When the (110) surface of LiBiI4 (Imma) (6.3 Å film) is calculated with HSE06 hybrid DFT, the electron affinity is 3.90 eV.
When an atomically thin sheet of Cr2Si2Te5S is calculated with DFT (PBE) (remark: doubtful), the electron affinity is 4.53 eV.
When an atomically thin sheet of TeI (tellurium monoiodide) is calculated with PBE+D3(BJ), the electron affinity is 4.59 eV.
We ran HSEsol on an atomically thin sheet of HfZrN2I2 (R3m) (2L) (remark: doubtful) and found that its electron affinity is 4.01 eV.
When a (10-10) slab of wurtzite gallium antimonide (P63mc) (slab thickness = 7.5 Å) is calculated with DFT (PBEsol), the electron affinity is 4.09 eV. Measurements on GaSb (zinc blende, F-43m) find an electron affinity of 4.06 eV.
We ran PBE+D3(BJ) on a (010) slab of ordered GaAs0.5P0.5 (Cm) (slab thickness = 5.9 Å) and found that its electron affinity is 4.51 eV.
When a (11-20) slab of ordered Ga0.5Al0.5N (R3m) (slab thickness = 6.3 Å) is calculated with rSCAN, the electron affinity is 3.74 eV.
When a (110) slab of β-cristobalite silicon dioxide (I-42d) (slab thickness = 8.8 Å) is calculated with r2SCAN meta-GGA, the electron affinity is 4.12 eV. Experimentally, SiO2 (phase not stated) has an electron affinity of 0.9 eV.
When the (11-20) surface of Cd4S3Se (P3m1) (10.6 Å film) is calculated with DFT (PBE), the electron affinity is 4.37 eV.
When a (11-20) slab of ScInO3 (R3c) (slab thickness = 10.8 Å) is calculated with BLYP, the electron affinity is 4.09 eV.
We ran HSE06@PBE on a (001) slab of KNaTe (Pnma) (slab thickness = 9.4 Å) and found that its electron affinity is 1.52 eV.
We ran rVV10 on an atomically thin sheet of Bi3SbS2Te4 (Cm) (1L) (remark: doubtful) and found that its electron affinity is 4.48 eV.
We ran DFT (PBE) on a sheet of alpha-MoO3 (Pnma) (2 layers) and found that its electron affinity is 6.79 eV. When MoO3 (Pnma) is measured, the electron affinity is 6.4 eV.
We ran PBE+D3 on a (010) slab of CdAs (Pbca) (slab thickness = 7.8 Å) and found that its electron affinity is 3.75 eV.
We ran DFT (PBEsol) on a (010) slab of OsSe2 (osmium diselenide) (Pnnm) (slab thickness = 6.0 Å) and found that its electron affinity is 4.97 eV.
We ran DFT (PBEsol) on a (001) slab of Ta2O5 (tantala) (C2/m) (slab thickness = 13.8 Å) and found that its electron affinity is 4.33 eV. Experiment gives Ta2O5 (phase not stated) an electron affinity of 3.2 eV.